Compound; Space group; Case; Method; Result
Pd2Tl3; P-3m1; biaxially strained by -2.4% in the (10-10) plane, cell otherwise fixed; PET-OMat-S (machine-learned potential); lowest ω_opt(Γ) (< 0 if imaginary) 52.15 cm-1
Ag2BiGaSe4; I-4; -; DFT-r2SCAN; "lowest ω_opt(Γ) (< 0 if imaginary) 14.43 cm-1; mean clamped-ion dielectric constant 8.415; n∞ (orientational average) 2.901"
Au2Ge2MgSr; P-3m1; -; PET-OMAD-S (machine-learned potential); lowest ω_opt(Γ) (< 0 if imaginary) 51.39 cm-1
ZnAl3; C2/m; -; DFT-PBEsol; "lowest ω_opt(Γ) (< 0 if imaginary) 96.61 cm-1; EPC constant λ 0.471; conduction-electron mean free path at 300 K 16.05 nm"
AsSnTe2Zr2; P-4m2; -; rVV10; lowest ω_opt(Γ) (< 0 if imaginary) 71.45 cm-1
LiInS; Cmcm; -; PET-MAD-S 1.6 (machine-learned potential); lowest ω_opt(Γ) (< 0 if imaginary) 50.08 cm-1
BeSe; P4/nmm; -; rev-vdW-DF2; "lowest ω_opt(Γ) (< 0 if imaginary) 129.3 cm-1; orientation-averaged phonon thermal conductivity at 300 K 26.33 W/m·K; κL perpendicular to c at 300 K 38.53 W/m·K; lattice thermal conductivity κL along c at 300 K 1.922 W/m·K; isotopically pure lattice thermal conductivity κ_pure at 300 K, averaged over x, y and z 28.89 W/m·K"
Li2Tl2STe3; C2; +1% biaxial strain in the (001) plane, other dimensions held; DFT-r2SCAN; lowest ω_opt(Γ) (< 0 if imaginary) 40.20 cm-1
AlN3Sc2; I4/mmm; P = 3 GPa; DFT-r2SCAN; lowest ω_opt(Γ) (< 0 if imaginary) 76.27 cm-1
Br4InNa2Tl; P2/m; uniaxially strained by +3% along [100], zero transverse strain; DFT-HSE06; lowest ω_opt(Γ) (< 0 if imaginary) 27.56 cm-1
TiCo2Ni; P4/mmm; -; EAM (force field); lowest ω_opt(Γ) (< 0 if imaginary) 166.2 cm-1
orthorhombic PtSi; -; ε_biax = -1.5% in the (100) plane; SevenNet-l3i5 (machine-learned potential); lowest ω_opt(Γ) (< 0 if imaginary) -38.06 cm-1
HgMoO4; C2/c; +2.4% biaxial strain in the (100) plane; DFT-r2SCAN; "lowest ω_opt(Γ) (< 0 if imaginary) 60.32 cm-1; mean clamped-ion dielectric constant 4.787; n∞ (orientational average) 2.188"
Ag2Au3Sn; R32; -; DFT-PBEsol; "lowest ω_opt(Γ) (< 0 if imaginary) 52.63 cm-1; phonon contribution to the basal-plane electrical resistivity at 300 K 13.39 μΩ-cm; phonon-limited resistivity along the c axis at 300 K 15.47 μΩ-cm; EPC constant λ 0.357; conduction-electron mean free path at 300 K 12.89 nm"
chalcopyrite AlCuTe2; -; ε_biax = -0.8% in the (001) plane; DFT-HSE06; lowest ω_opt(Γ) (< 0 if imaginary) 58.28 cm-1
RuPtAl2; P4/mmm; -; DFT-PBEsol; "lowest ω_opt(Γ) (< 0 if imaginary) 134.6 cm-1; phonon contribution to the basal-plane electrical resistivity at 300 K 2.952 μΩ-cm; phonon-limited resistivity along the c axis at 300 K 4.075 μΩ-cm; EPC constant λ 0.079; conduction-electron mean free path at 300 K 70.28 nm"